Computed values

| crystal | symmetry | system | theory | outer atoms move out from slab middle (O) [Å] |
|---|---|---|---|---|
| (100) RbLi₆(BO₃)₂F surface | Pnma | Li₄O₂ termination above F | r2SCAN | -0.40 |
| (011) bismuth orthoarsenate surface | P2₁/c | O termination above O and BiAs | r2SCAN | -0.04 |